{"compound": "Mo(110) precovered with 0.5 ML O in threefold hollow sites (2×1), with 14.3 Cl/nm² then adsorbed", "system": "removal of one surface atom as MoO2Cl2(g), lateral cell area of 1.12 nm²", "method": "rev-vdW-DF2//r²SCAN+rVV10", "remark": "not checked against measurements; a rebuilt layer, which a real surface needn't reach; an upper bound", "minimum removal energy over the sites sampled, any ligands coming from the surface [eV]": 2.45}
{"compound": "initially clean amorphous InGaZnO4 after adsorption of 1.7 HCl/nm²", "system": "removal of one surface atom as H2O(g), lateral cell area of 1.16 nm²", "method": "HSE06//r²SCAN+rVV10", "remark": "not checked against measurements; a rebuilt layer, which a real surface needn't reach; an upper bound; one patch of a glass that a learned potential made", "minimum removal energy over the sites sampled, any ligands coming from the surface [eV]": 2.14}
{"compound": "AlN(10-10), with one F on each top Al and one H on each top N, after adsorbing 2.2 HF per nm²", "system": "removal of one surface atom as AlF3(g), lateral cell area of 0.93 nm²", "method": "RPBE//r²SCAN+rVV10", "remark": "not checked against measurements; a rebuilt layer, which a real surface needn't reach; an upper bound", "minimum removal energy over the sites sampled, any ligands coming from the surface [eV]": 3.26}
{"compound": "initially bare Cu(110), after adsorbing 16.7 F per nm²", "system": "removal of one surface atom as Cu(g), 0.72 nm² cell", "method": "RPBE//r²SCAN+rVV10", "remark": "not checked against measurements; a rebuilt layer, which a real surface needn't reach; an upper bound", "minimum removal energy over the sites sampled, any ligands coming from the surface [eV]": 3.02}
{"compound": "Al(110) + 6.7 Cl/nm² (adsorbed on the bare surface)", "system": "removal of one surface atom as AlCl(g), lateral cell area of 0.90 nm²", "method": "rev-vdW-DF2//r²SCAN+rVV10", "remark": "not checked against measurements; an upper bound", "minimum removal energy over the sites sampled, any ligands coming from the surface [eV]": 1.99}
{"compound": "Si0.5Ge0.5(100)-2×1 with one H per dimer atom, post-adsorption of 2.4 HCl/nm²", "system": "removal of one surface atom as SiCl3(g), lateral cell area of 1.23 nm²", "method": "r²SCAN+rVV10", "remark": "not checked against measurements; a rebuilt layer, which a real surface needn't reach; an upper bound; one random arrangement of the alloy", "minimum removal energy over the sites sampled, any ligands coming from the surface [eV]": 3.02}
{"compound": "initially bare Pt(111), after adsorbing 5.0 Br per nm²", "system": "removal of one surface atom as PtBr2(g), 0.80 nm² cell", "method": "rev-vdW-DF2//r²SCAN+rVV10", "remark": "not checked against measurements; an upper bound", "minimum removal energy over the sites sampled, any ligands coming from the surface [eV]": 4.82}
{"compound": "initially bare W(110), after adsorbing 7.1 Cl per nm²", "system": "removal of one surface atom as WCl5(g), 0.85 nm² cell", "method": "rev-vdW-DF2//r²SCAN+rVV10", "remark": "not checked against measurements; an upper bound", "minimum removal energy over the sites sampled, any ligands coming from the surface [eV]": 10.18}
{"compound": "rearranged form of fluorinated monoclinic HfO2(-111), with F, after replacing 0.8 O per nm² by 2 F each", "system": "removal of one surface atom as HfF4(g), 1.31 nm² cell", "method": "RPBE//r²SCAN+rVV10", "remark": "not checked against measurements; a rebuilt layer, which a real surface needn't reach; an upper bound", "minimum removal energy over the sites sampled, any ligands coming from the surface [eV]": 1.17}
{"compound": "clean p(2×2)-reconstructed Si(100) surface with asymmetric (buckled) dimers after uptake of 1.7 H atoms/nm²", "system": "removal of one surface atom as SiH2(g), lateral cell area of 1.18 nm²", "method": "HSE06//r²SCAN+rVV10", "remark": "not checked against measurements; an upper bound", "minimum removal energy over the sites sampled, any ligands coming from the surface [eV]": 6.45}
{"compound": "rearranged form of amorphous Al2O3 with F, after replacing 1.8 O per nm² by 2 F each", "system": "removal of one surface atom as AlF3(g), 1.11 nm² cell", "method": "r²SCAN+rVV10", "remark": "not checked against measurements; a rebuilt layer, which a real surface needn't reach; an upper bound; one patch of a glass that a learned potential made", "minimum removal energy over the sites sampled, any ligands coming from the surface [eV]": 3.31}
{"compound": "hydroxylated rutile SnO2(110), with 4.7 terminal OH and 4.7 bridging OH per nm², after adsorbing 4.7 HF per nm²", "system": "removal of one surface atom as H2O(g), lateral cell area of 1.29 nm²", "method": "r²SCAN+rVV10", "remark": "not checked against measurements; an upper bound; sensitive to the slab's thickness", "minimum removal energy over the sites sampled, any ligands coming from the surface [eV]": 0.96}
{"compound": "restructured clean β-Ga2O3(010) after a surface hydrogen uptake of 7.3 atoms nm⁻²", "system": "removal of one surface atom as H2O(g), lateral cell area of 1.37 nm²", "method": "RPBE//r²SCAN+rVV10", "remark": "not checked against measurements; a rebuilt layer, which a real surface needn't reach; an upper bound", "minimum removal energy over the sites sampled, any ligands coming from the surface [eV]": 1.00}
{"compound": "HF-covered GaN(10-10) (4.1 HF/nm², initially bare)", "system": "removal of one surface atom as GaF3(g), lateral cell area of 0.99 nm²", "method": "RPBE//r²SCAN+rVV10", "remark": "not checked against measurements; an upper bound", "minimum removal energy over the sites sampled, any ligands coming from the surface [eV]": 5.23}
{"compound": "w-ZnO(10-10) (wurtzite) following HBr adsorption on the clean surface to θ = 3.0 nm⁻²", "system": "removal of one surface atom as ZnBr2(g), lateral cell area of 1.34 nm²", "method": "r²SCAN+rVV10", "remark": "not checked against measurements; an upper bound", "minimum removal energy over the sites sampled, any ligands coming from the surface [eV]": 4.08}
{"compound": "NiSi(010) (Pnma, b < a and b < c) with 3.5 Br atoms per nm² adsorbed on the clean surface", "system": "removal of one surface atom as NiBr2(g), lateral cell area of 1.13 nm²", "method": "r²SCAN+rVV10", "remark": "not checked against measurements; a rebuilt layer, which a real surface needn't reach; an upper bound; the starting surface has a lower form", "minimum removal energy over the sites sampled, any ligands coming from the surface [eV]": 4.62}
{"compound": "Ru(10-10) + 17.4 O/nm² (adsorbed on the bare surface)", "system": "removal of one surface atom as RuO3(g), lateral cell area of 0.92 nm²", "method": "rev-vdW-DF2//r²SCAN+rVV10", "remark": "not checked against measurements; a rebuilt layer, which a real surface needn't reach; an upper bound; r2SCAN+rVV10's magnetism here may be an artefact", "minimum removal energy over the sites sampled, any ligands coming from the surface [eV]": 5.10}
{"compound": "clean p(2×2)-reconstructed Ge(100) surface with asymmetric (buckled) dimers after uptake of 12.5 Br atoms/nm²", "system": "removal of one surface atom as GeBr2(g), lateral cell area of 1.28 nm²", "method": "r²SCAN+rVV10", "remark": "not checked against measurements; a rebuilt layer, which a real surface needn't reach; an upper bound", "minimum removal energy over the sites sampled, any ligands coming from the surface [eV]": 1.95}
{"compound": "rearranged F-containing amorphous SiO2 after adsorption of 0.7 HF/nm²", "system": "removal of one surface atom as SiF4(g), lateral cell area of 1.45 nm²", "method": "rev-vdW-DF2//r²SCAN+rVV10", "remark": "not checked against measurements; a rebuilt layer, which a real surface needn't reach; an upper bound; one patch of a glass that a learned potential made", "minimum removal energy over the sites sampled, any ligands coming from the surface [eV]": 5.98}
{"compound": "initially bare m-ZrO2(-111) after adsorption of 10.5 HBr/nm²", "system": "removal of one surface atom as ZrBr4(g), lateral cell area of 1.33 nm²", "method": "r²SCAN+rVV10", "remark": "not checked against measurements; a rebuilt layer, which a real surface needn't reach; an upper bound", "minimum removal energy over the sites sampled, any ligands coming from the surface [eV]": 1.42}
{"compound": "initially bare C-type (bixbyite) In2O3(111) after HBr adsorption to a surface coverage of 5.1 per square nanometer", "system": "removal of one surface atom as InBr3(g), lateral cell area of 1.78 nm²", "method": "r²SCAN+rVV10", "remark": "not checked against measurements; a rebuilt layer, which a real surface needn't reach; an upper bound", "minimum removal energy over the sites sampled, any ligands coming from the surface [eV]": 2.69}
{"compound": "clean NiAl(110) surface after uptake of 8.7 O atoms/nm²", "system": "removal of one surface atom as AlO(g), lateral cell area of 0.92 nm²", "method": "r²SCAN+rVV10", "remark": "not checked against measurements; a rebuilt layer, which a real surface needn't reach; an upper bound; r2SCAN+rVV10's magnetism here may be an artefact", "minimum removal energy over the sites sampled, any ligands coming from the surface [eV]": 7.37}
{"compound": "1L-MoS2 after S → O exchange of 2.9 S per nm²", "system": "removal of one surface atom as SO2(g), lateral cell area of 1.40 nm²", "method": "RPBE//r²SCAN+rVV10", "remark": "not checked against measurements; an upper bound", "minimum removal energy over the sites sampled, any ligands coming from the surface [eV]": 6.76}
{"compound": "rearranged form of fluorinated rutile TiO2(110), with terminal F and bridging F, after replacing 1.7 O per nm² by 2 F each", "system": "removal of one surface atom as TiF4(g), lateral cell area of 1.15 nm²", "method": "rev-vdW-DF2//r²SCAN+rVV10", "remark": "not checked against measurements; a rebuilt layer, which a real surface needn't reach; an upper bound; sensitive to the slab's thickness", "minimum removal energy over the sites sampled, any ligands coming from the surface [eV]": 2.01}